Computed values

According to r2SCAN, the scandium iron silicide ScFe2Si2 (Pbcm, no. 57) has a shear modulus of 114 GPa and a Young's modulus of 272 GPa.
According to PBE, V2SiB2 (Pmmn) (no spin) has a shear modulus of 200 GPa and a Young's modulus of 470 GPa.
At the PBE level, the molybdenum platinum boride Mo4PtB4 (P2221, no. 17) shows a shear modulus of 148 GPa and a Young's modulus of 379 GPa.
At the r2SCAN+rVV10 level, Na2SiN2 (Ibam, no. 72) shows a shear modulus of 38 GPa and a Young's modulus of 98 GPa.
At the r2SCAN level, the rhenium osmium boride Re5Os2B4 (R3m, no. 160) shows a shear modulus of 229 GPa and a Young's modulus of 571 GPa.
According to PBE, Mg2Ag intermetallic (P-62m, no. 189) has a shear modulus of 25 GPa and a Young's modulus of 64 GPa.
At the r2SCAN level, lithium orthoantimonate (C2/c, no. 15) shows a shear modulus of 64.2 GPa and a Young's modulus of 158 GPa.
According to r2SCAN, the cesium rhodium antimonide CsRh2Sb2 (I4/mmm, no. 139) has a shear modulus of 26 GPa and a Young's modulus of 63 GPa.
According to r2SCAN+rVV10, cadmium metavanadate (Cmce, no. 64) has a shear modulus of 30 GPa and a Young's modulus of 73 GPa.
At the r2SCAN level, ThGd2O2S3 (I4mm, no. 107) shows a shear modulus of 48.4 GPa and a Young's modulus of 124 GPa.
According to r2SCAN+rVV10, the potassium telluride K2Te7 (R-3, no. 148) has a shear modulus of 10 GPa and a Young's modulus of 26 GPa.
At the r2SCAN+rVV10 level, Cs2PbHgCl6 (P21/m) shows a shear modulus of 9 GPa and a Young's modulus of 23 GPa.